Computed values

We ran DFT (PBE) on ordered Be5Hf0.5Zr0.5 (P6/mmm) and found that its N(E) within ~0.4 eV of EF is 0.237 states/eV per atom, its Hill shear modulus is 117.9 GPa, its Young's modulus (Voigt–Reuss–Hill average) is 271.0 GPa, its elastic stiffness constant C11 is 256.8 GPa, its elastic stiffness constant C12 is 83.26 GPa and its elastic stiffness constant C13 is 50.90 GPa.

When a S_N center (site 4 of 4) in SbBN2 (P3m1) (1 in 16) is calculated with r²SCAN+rVV10 (remark: doubtful), the N(E) within ~0.4 eV of EF is 0.129 states/eV per atom.

We ran r²SCAN+D3(BJ) on a neutral Ti-on-Ta antisite in TiTaSi4 (Amm2) (30-atom cell) and found that its N(E) within ~0.4 eV of EF is 0.348 states/eV per atom.

We ran DFT (r2SCAN) on Zr2TaC2N (I4/mmm) and found that its N(E) within ~0.4 eV of EF is 0.273 states/eV per atom.

We ran DFT (PBE) on WRuAl (P-62m) and found that its N(E) within ~0.4 eV of EF is 0.728 states/eV per atom.

When a Sb_Ti center in TiMoS2Se2 (P3m1) (1 in 4) is calculated with rev-vdW-DF2, the N(E) within ~0.4 eV of EF is 0.314 states/eV per atom.

We ran DFT (r2SCAN) on A15 Mo3Si (Pm-3n) and found that its N(E) within ~0.4 eV of EF is 0.446 states/eV per atom.

We ran DFT (PBE) on a Cd_Ni center in Ni (nickel) (Fm-3m) (1 in 27) and found that its N(E) within ~0.4 eV of EF is 1.473 states/eV per atom, its spin polarisation in the vicinity of the Fermi level is -65.84 %, its M_tot per cell is 15.6 μ_B and its largest local spin magnetic moment μ_spin is 0.658 μ_B.

When a Bi_Nb center in TaNbN (P3m1) (1 in 9) is calculated with DFT (PBEsol), the N(E) within ~0.4 eV of EF is 0.484 states/eV per atom.

When a Pt_Ru center in Heusler TiRu2Al (Fm-3m) (1 in 16) is calculated with rev-vdW-DF2 (remark: doubtful), the N(E) within ~0.4 eV of EF is 0.601 states/eV per atom.

When WTiS2Te2 (P-6m2) is calculated with PBE+D3(BJ), the N(E) within ~0.4 eV of EF is 0.487 states/eV per atom, the spin polarisation in the vicinity of the Fermi level is 11.30 % and the largest local spin magnetic moment μ_spin is 0.296 μ_B.

We ran DFT (PBE) on a C_N center (next to 3 Mo and 3 Nb) in NbMoN2 (P-6m2) (6.25% C) and found that its N(E) within ~0.4 eV of EF is 0.382 states/eV per atom.

When MoAl5 (P6_322) is calculated with DFT (LDA), the N(E) within ~0.4 eV of EF is 0.203 states/eV per atom.

We ran DFT (PBEsol) on CoNi2B3 (C2/m) and found that its N(E) within ~0.4 eV of EF is 0.386 states/eV per atom.

We ran DFT (PBE) on a neutral N_i center in α-magnesium metal (36-atom cell) and found that its N(E) within ~0.4 eV of EF is 0.398 states/eV per atom.

We ran r²SCAN+D3(BJ) on 1T-titanium(IV) sulfide (P-3m1) (remark: doubtful: the average over energy may be far from the value at the Fermi level itself, and can even change the other way) and found that its N(E) within ~0.4 eV of EF is 0.123 states/eV per atom.

When Si4Ge3C (P-43m) is calculated with DFT (PBE), the N(E) within ~0.4 eV of EF is 0.100 states/eV per atom, the Hill shear modulus is 63.51 GPa, the Young's modulus (Voigt–Reuss–Hill average) is 154.9 GPa, the energy of mixing ΔE_mix (reference states: SiGe and SiC, both in space group F-43m) is 268.6 meV atom⁻¹, the ν (Hill average) is 0.220 and the empirical Vickers hardness estimate is 9.590 GPa.

We ran optB88-vdW on a neutral As-on-Ga antisite in InGaNAs (R3m) (28-atom cell) and found that its N(E) within ~0.4 eV of EF is 0.144 states/eV per atom.

We ran DFT (r2SCAN) on an O_N center (site 2 of 4) in TiMoN2 (P3m1) (6.25% O) (remark: doubtful: the average over energy may be far from the value at the Fermi level itself, and can even change the other way) and found that its N(E) within ~0.4 eV of EF is 0.434 states/eV per atom.

We ran AM05 on HfNb3Ti2C6 (C2/m) and found that its N(E) within ~0.4 eV of EF is 0.305 states/eV per atom.

We ran DFT (PBE) on NaBaInGa2P4 (P-42m) (remark: doubtful) and found that its N(E) within ~0.4 eV of EF is 0.124 states/eV per atom.

When a Cu_Ni center (next to 2 Fe and 10 Ni) in Ni3Fe (Cmmm) (4.17% Cu) is calculated with DFT (PBEsol), the N(E) within ~0.4 eV of EF is 1.057 states/eV per atom, the spin polarisation in the vicinity of the Fermi level is -60.05 %, the M_tot per cell is 35.83 μ_B and the largest local spin magnetic moment μ_spin is 2.663 μ_B.

When a neutral N_i center in AlB2-type vanadium diboride (P6/mmm) (24-atom cell) is calculated with DFT (r2SCAN), the N(E) within ~0.4 eV of EF is 0.367 states/eV per atom.

We ran DFT (PBEsol) on a neutral V_Zr center (site 2 of 2) in Zr3NbC4 (R-3m) (32-atom cell) and found that its N(E) within ~0.4 eV of EF is 0.319 states/eV per atom.